| formula | symmetry | case | method | theoretical Eg [eV] |
|---|---|---|---|---|
| Sc₄SbS₄ | I4/m, No. 87 | same cell size and shape as Sc₄AsS₄ | PBEsol | 0.00 |
| PtTeBr₂ | P2₁/m, No. 11 | - | HSEsol | 1.62 |